Computed values

formula & space group & system & functional & remark & result \\
\hline
amorphous In-Ga-Zn oxide (In:Ga:Zn = 10:1:1) & - & In atom (with a share of the trapped electrons; neighbours O at 2.08, 2.17 and 2.19 Å; nearest metal In at 2.93 Å; 2.66 Å from the defect) at interstitial H (charge -1; as a hydroxyl; nearest metals In at 2.6 Å, In at 2.6 Å, In at 2.7 Å, In at 2.8 Å and In at 3.1 Å) & r2SCAN ΔSCF & not checked against measurements; a learned potential made the glass; it may ionize in a larger cell; metals trap two of the electrons, and in HSE06 such forms are almost never as stable as charge +1; without the cell's charged background, about 0.2 eV higher per unit of positive charge & core-level In 3d binding-energy shift (relative to its element's mean in the defect-free film) -0.13 eV \\
reaction Rh(acac)(cod)* → Rh(CH3C(O)CHC(CH2)O)(cod)* + H* on Rh(211) precovered with 1.1 acac per nm² & - & 1.78 nm² cell, acac: acetylacetonate, cod: 1,5-cyclooctadiene & rev-vdW-DF2 & this method missed its lab check on clean surfaces' barriers; the clean surface was searched harder than the layer & energy of the transition state less that on the clean surface, both relative to the gas 0.00 eV \\
TaSi2 & P6222 & N migration by the interstitial mechanism & RPBE on rescaled r2SCAN geometries & not checked against measurements; a lower path may have been missed & migration barrier for diffusion in three dimensions (without zero-point energy) 1.00 eV; migration barrier for diffusion in three dimensions (with zero-point energy from r2SCAN) 0.96 eV \\
hydroxylated anatase TiO2(001), with 4.7 terminal OH per nm² & - & C atom (bonded to 3 H and C) of intact adsorbed EtOH, coverage 0.78 per nm² & HSE06 ΔSCF on r2SCAN+rVV10 geometries & the real surface's full reconstruction is left out & core-level C 1s binding energy (from the vacuum level of the adsorbate-free surface, calibrated to one measured line) 290.53 eV \\
substitutional F on the O site in amorphous In-Zn-O (In:Zn = 1:1) & - & at an O site originally bonded to Zn at 1.97 Å, In at 2.17 Å, In at 2.17 Å, In at 2.22 Å, Fermi level at the conduction band minimum, against ½F2 and ½O2 & HISS & a learned potential made the glass; not checked against measurements; one site in one model & formation energy (charge +1) -2.03 eV \\
W(110) with a half-monolayer (2×1) array of O adatoms in 3-fold hollow positions & - & reaction Ti(NMe2)4 → Ti(NMe2)3* + NMe2* (dissociative adsorption), 1.13 nm² cell & transition-state theory on rev-vdW-DF2//r2SCAN+rVV10 & r2SCAN+rVV10 missed its lab check on barriers & log10 of the rate constant of crossing the barrier in s⁻¹ (from the adsorbed state, 100 °C) 11.7; log10 of the rate constant of crossing the barrier in s⁻¹ (from the adsorbed state, 200 °C) 12.0; log10 of the rate constant of crossing the barrier in s⁻¹ (from the adsorbed state, 300 °C) 12.2 \\
hexagonal MoP (molybdenum phosphide) & P-6m2 & one extra Cd atom, having taken the site of one P, which it pushed off & DFT-r2SCAN & - & Bader charge of Cd -0.06 e; magnetic moment of Cd 0 μB; relaxation volume 25.4 Å³; shortest Cd-P distance 2.47 Å; shortest Cd-Mo distance 2.58 Å \\
cassiterite (stannic oxide) & - & Rh substitutional on Sn (RhSn), charge +1, spin 1, about D2h symmetry, nucleus: O with 1 Rh at 1.95 Å and 2 Sn at 2.14 Å, 1.95 Å from the atom with the most spin, mean of 2 alike & r2SCAN on HSE06 geometries & the sign means little, as η is near 1 & quadrupole coupling eQVzz/h of ¹⁷O 5.66 MHz \\
MgO & Fm-3m & Au on Mg's site, net spin 1 μB at charge +2 and 2 μB at charge +1 & DD-r2SCAN & the spin is unsure; a lower electronic state was found; such barriers missed their lab check, and real ones can be far lower & Marcus capture barrier (hole capture at charge +1) 0.04 eV \\
HfO2/SiO2/Si(001), supercell model 2 & - & Si atom (bonded to 1 F at 1.60 Å, 1 O at 1.63 Å and 2 Si at 2.33 Å; bonded to the added F; 0.6 Å into the Si from the Si/SiO2 interface at the channel's upper face) at a Si dangling bond (backed by two Si and one O) with added F (charge 0; 0.1 Å into the amorphous SiO2 from the Si/SiO2 interface at the channel's upper face) in a stack & HSE06 ΔSCF & atoms' shifts narrowly missed their lab check; one small model of the interface; the frozen core made Si's shifts 12% too large in test molecules & core-level Si 2p binding-energy shift (relative to the mean line inside the Si without the defect) 1.99 eV \\
clausthalite (lead(II) selenide) & - & Na substitutional on Pb (NaPb), in the growth that favours it most, with chemical potentials relative to the elements of -1.78 eV for Na and -1.14 eV for Pb & r2SCAN+rVV10 with HSE06 band edges + a hydrogenic model with r2SCAN's band mass & not checked against measurements & formation energy with Fermi level at valence band top (charge 0) -0.13 eV \\
alpha-stannous oxide & P4/nmm & N–H defect pair (N_O–H_i), charge 0, C1 but nearly Cs symmetry, local vibrational mode: the highest of 4, mainly a stretch of N-H & PBEsol at r2SCAN's lattice & - & harmonic wavenumber 3188 cm-1 \\
N2O* → NO* + N* on Ru(0001) precovered with 1.3 cod nm⁻² & - & 1.59 nm² cell, cod: 1,5-cyclooctadiene & RPBE//rev-vdW-DF2 & not checked against measurements & reaction energy (each species adsorbed separately) -2.26 eV \\
a-InGaZnO (In:Ga:Zn = 2:1:2) & - & O atom (neighbours Ga at 1.86 Å (which has 4 O), Zn at 2.00 Å (4 O), In at 2.19 Å (5 O), In at 2.57 Å (4 O); 2.23 Å from the defect) at an O vacancy (charge 0; the missing O was bonded to 2 In and 1 Ga; nearest metals In at 1.5 Å, In at 2.0 Å, Ga at 2.1 Å, Ga at 3.2 Å and Zn at 3.4 Å) & DFT-r2SCAN & such values missed their lab check; a learned potential made the glass; the sign means little, as η is near 1 & quadrupole coupling C_Q of ¹⁷O 3.39 MHz; field-gradient asymmetry η 0.88 \\
zinc-blende Si0.5Ge0.5 & F-43m & Mn in an interstitial position (Mn_i), an ordered alloy, charge +1, spin 2, about C3v symmetry, nucleus: Mn with 4 Si at 2.40 to 2.52 Å and 6 Ge at 2.81 to 2.83 Å, part of the defect and with the most spin & DFT-HSE06 & transition-metal guests' couplings missed their lab check; the orbital term is left out, and may be large & isotropic ⁵⁵Mn hyperfine coupling a -107 MHz; axial ⁵⁵Mn hyperfine coupling b (A∥ = a + 2b) -17.0 MHz \\
rutile germania & - & Au in an interstitial position (Au_i) & DD-RSH-CAM & a lower state may be missing; this method missed its lab check on levels & emission width at 300 K (electron capture at charge +3) 0.89 eV \\
CO-precovered (3.0 nm⁻²), Si-terminated Mo3Si(110) with adsorbed CO2 & - & 1.35 nm² cell & r2SCAN+rVV10//rev-vdW-DF2 & the same calculation in rev-vdW-DF2 missed its lab check on clean surfaces & adsorption energy (negative if bound) -0.63 eV; change in adsorption energy from the clean surface (positive if weaker) -0.16 eV \\
ferroelectric orthorhombic Hf0.5Zr0.5O2 (space group Pca21) with 6.25% of the anion sites occupied by S & - & stress-free, one quasi-random Hf16Zr16O60S4 cell, uniform polarization reversal with the polar and spacer layers swapping roles & r2SCAN+rVV10 & - & volume per cation site (at the transition state) 37.58 Å³; calculated band gap (at the transition state) 3.1 eV \\
amorphous In-Zn mixed oxide with a molar In-to-Zn ratio of 1:5 & - & Zn atom (bonded to 4 O at 1.95 to 2.04 Å), defect-free, quenched sample 5 & HSE06 on r2SCAN geometries & such values missed their lab check; a learned potential made the glass & quadrupole coupling C_Q of ⁶⁷Zn 32.8 MHz \\
CoCp2 adsorbed on Si(111), with one Cl on each top Si atom & - & coverage 0.87 per nm², intact & rev-vdW-DF2//r2SCAN+rVV10 & not checked against measurements; the gap nearly closes, so it's sensitive to the cell and method & adsorption energy (negative if bound) -0.89 eV \\
reaction C6H6* → cyclo[CCHCHCHCHCH]* + H* on Ru/Si-terminated CsCl-type RuSi(110) precovered with 14.4 Si per nm² & - & 0.97 nm² cell & RPBE//rev-vdW-DF2 & it binds differently on the clean surface & energy of the transition state less that on the clean surface, both relative to the gas 0.01 eV \\
a-InGaZnO (In:Ga:Zn = 2:3:1) & - & In atom (bonded to 6 O; 3.31 Å from the defect) at interstitial H (charge -1; as H on metal; nearest metals In at 2.0 Å, In at 2.0 Å, Ga at 2.6 Å, Zn at 3.2 Å and In at 3.3 Å) & DFT-r2SCAN & such values missed their lab check, which had only other elements; a learned potential made the glass; usually not the lowest form at this charge & quadrupole coupling C_Q of ¹¹⁵In -110 MHz; field-gradient asymmetry η 0.82 \\
hydroxylated α-Al2O3(0001), with 15.3 bridging OH per nm² & - & band of the O-H stretch of hydrogen-bonded OH bonded to two Al (one mode per cell) at the reacting site before the step Ru(dmbd)(CO)3 → Ru(dmbd)(CO)2* + CO (dmbd = 2,3-dimethylbutadiene), 1.4 nm² cell & r2SCAN+rVV10 & not checked against measurements & infrared intensity (per cell, field normal to the surface) 0.3 km/mol \\
zero-bias (short-circuit) wurtzite GaN(0001) capacitor with two VO2-terminated SrVO3(001) contacts & - & 8 cation planes thick, cubic perovskite SrVO3 strained to fit the film, abrupt single-domain model & RPBE on r2SCAN+rVV10 geometries & not checked against measurements; an electrode reconstructed; sensitive to spin; a band edge is near the Fermi level in r2SCAN+rVV10, so carriers may spill into the film & out-of-plane electric field in the film (negative if it opposes the polarization) -8.3 MV/cm \\